DFT results

hexagonal La2O3, N_{O}-Ge_{La} complex, charge +3, spin 1/2, on the O site with 4 La at a mean 2.39 Å, about C1 symmetry, nucleus: La with 7 O at 2.32 to 2.85 Å and 1 N at 2.86 Å, 2.86 Å from the atom with the most spin
functional: HSE06
remark: the isotropic part lacks core polarization
isotropic hyperfine constant a_iso of ¹³⁹La: -15.7 MHz
¹³⁹La dipolar hyperfine term A_dip (A∥ = A_iso + 2A_dip): 3.28 MHz